lanthanum yttrium oxide LaYO₄ [P1, No. 1], +4.5% equibiaxial strain in (010) / DFT-HSE06 / computed minimum vertical band gap 4.669 eV / energy difference ΔE with respect to the unstrained lattice 28.25 meV per atom / mean biaxial stress (tension positive) 5.646 GPa
scandium sulfide Sc₂S₃ [C2/m, No. 12], -2.25% axial strain in the [010] direction / DFT-r2SCAN / lowest zone-center optical phonon frequency (negative if imaginary) 86.04 cm-1 / one-third of the trace of the high-frequency dielectric tensor 7.224 / long-wavelength index of refraction (isotropic average) 2.688
lead germanide Pb₂Ge₃ [R3̄m, No. 166] / PET-MAD-S 1.6 (machine-learned potential) (remark: doubtful: it relaxed to a cell whose proportions differ from the given one's by over 8%) / E_f 0.19 eV/atom
ordered Si₀.₅Ge₀.₁₂₅Sn₀.₃₇₅ [R3m, No. 160], +2% (0001) biaxial strain, out-of-plane dimension fixed / PET-OMAD-S (machine-learned potential) (remark: without LO-TO splitting) / highest phonon wavenumber at q = 0 (without LO–TO splitting) 434 cm-1